Computed values

amorphous InGaZnO4 bearing 6.9 OH groups per square nanometer, W atom (in C8H19N2OW; bonded to 2 N and O, and to 2 O of the surface) of the adsorbed product of the step O-W(NtBu)2(NMe2)* + H2O → O-W(NtBu)2(OH)* + HNMe2 (earlier: W(NtBu)2(NMe2)2 binds at O-H and loses NMe2 as HNMe2), adsorbed at a surface density of 0.86 × 10¹⁴ per cm² / PBEsol ΔSCF on r2SCAN+rVV10 geometries (remark: not checked against measurements; one small patch, and a learned potential made the glass; the surface is metastable, as it has a lower form; the product may have lower forms; less sure for a transition metal in a compound) / core-level W 4f7/2 binding-energy shift (relative to W bonded to 4 N in gaseous W(NtBu)2(NMe2)2): 0.70 eV
α-Al2O3 (0001) (hydroxylated, bridging OH: 15.3 nm⁻²), W atom (in Cl3W; bonded to 3 Cl, and to 3 O of the surface) of the adsorbed product of the step O-H* + O-WCl4* → (O)2WCl3* + HCl (earlier: WCl5 binds at O-H and loses Cl as HCl), adsorbed at a surface density of 0.73 × 10¹⁴ per cm² / PBEsol ΔSCF on r2SCAN+rVV10 geometries (remark: not checked against measurements; the product may have lower forms; less sure, as electrons probably drifted into a level that the hole pulls down; about the mean of a spin-split line; less sure for a transition metal in a compound) / ΔBE(W 4f7/2) vs. gas-phase WF6 (reference W bonded to 6 F): -7.10 eV
α-cristobalite SiO2(101) with 4.9 single silanols per nm², W atom (in C10H24N3O3W; bonded to 3 N, and to O of the surface) of the adsorbed product of the step O-W(NtBu)2(NMe2)* + O3 → O-W(NtBu)2(NMeCH2-OOOH)* (earlier: W(NtBu)2(NMe2)2 binds at O-H and loses NMe2 as HNMe2), coverage 0.61 per nm² / HSE06 ΔSCF on r2SCAN+rVV10 geometries (remark: not checked against measurements; the product may have lower forms; less sure for a transition metal in a compound) / core-level W 4f7/2 binding-energy shift (relative to W bonded to 4 N in gaseous W(NtBu)2(NMe2)2): 1.20 eV
adsorbate-free Al (111) facet, W atom (in Cl4W; bonded to 4 Cl, and to 4 Al of the surface) of the adsorbed product of the step WCl5 → WCl4* + Cl*, adsorbed at a surface density of 0.91 × 10¹⁴ per cm² / PBEsol ΔSCF on r2SCAN+rVV10 geometries (remark: not checked against measurements; the product may have lower forms; about the mean of a spin-split line; less sure for a transition metal in a compound) / XPS chemical shift of W 4f7/2 vs. W bonded to 6 F in WF6(g) (adsorbate-free surface work function added): -9.56 eV
adsorbate-free Cu (111) facet, W atom (in ClO2W; bonded to 2 O and Cl, and to Cu of the surface) of reacted WO2Cl2 (split into ClO2W (on Cu) and Cl (on Cu)), adsorbed at a surface density of 1.14 × 10¹⁴ per cm² / RPBE ΔSCF on r2SCAN+rVV10 geometries (remark: not checked against measurements; other products may be lower; less sure for a transition metal in a compound) / vacuum-referenced W 4f7/2 binding-energy shift (work function of the adsorbate-free surface added) vs. gas-phase WO2Cl2 (W bonded to 2 O and 2 Cl): -4.43 eV
clean MgO(100) surface, W atom (in F5W; bonded to 5 F, and to 2 O of the surface) of the adsorbed product of the step WF6 → WF5* + F*, adsorbed at a surface density of 0.71 × 10¹⁴ per cm² / PBEsol ΔSCF on r2SCAN+rVV10 geometries (remark: not checked against measurements; the product may have lower forms; less sure, as electrons probably drifted into a level that the hole pulls down; less sure for a transition metal in a compound) / ΔBE(W 4f7/2) vs. gas-phase WF6 (reference W bonded to 6 F): -4.72 eV
adsorbate-free Co (0001) facet, W atom (in Cl4W; bonded to 4 Cl, and to 5 Co of the surface) of reacted WCl6 (split into Cl4W (on Co) and 2 × Cl (on Co)), adsorbed at a surface density of 1.19 × 10¹⁴ per cm² / r2SCAN ΔSCF on r2SCAN+rVV10 geometries (remark: not checked against measurements; other products may be lower; about the mean of a spin-split line; less sure for a transition metal in a compound) / XPS chemical shift of W 4f7/2 vs. W bonded to 6 Cl in WCl6(g) (adsorbate-free surface work function added): -6.33 eV / W 4f7/2 binding-energy shift excluding final-state relaxation, with the pre-adsorption surface work function added (reference: W bonded to 6 Cl in gas-phase WCl6): -3.01 eV / final-state (FS) term of the W 4f7/2 CLS (ref. W bound to 6 Cl in WCl6 gas, adsorbate-free surface WF added): -3.32 eV